1. OPbRa3 in P63/mmc, No. 194, temperature: 300, doping: 18: r2SCAN with spin-orbit coupling conductivity effective mass m_c* at an electron concentration of 10¹⁸ cm⁻³ and 300 K 0.41 mₑ, peak thermoelectric power factor (PF) for electrons at 300 K with a constant relaxation time of 10 fs 8.2 μW/(cm K²), doping-optimised n-type power factor along the most favourable axis at 300 K for a 10 fs scattering time 10.4 μW/(cm K²), conductivity mass m_cond at 300 K and a hole density of 10¹⁸/cm³ 0.2 mₑ, power factor S²σ at optimal hole doping at 300 K for a relaxation time of 10 fs 3.3 μW/(cm K²), p-type PF_max (best axis, 300 K, τ = 10 fs) 4.3 μW/(cm K²)